DFT results

V3CoRh6 (P21/m)
functional: r²SCAN
formation energy per atom: -0.3 eV per atom

YCu₂Si₂ (I4/mmm)
functional: r²SCAN
formation energy per atom: -0.6 eV per atom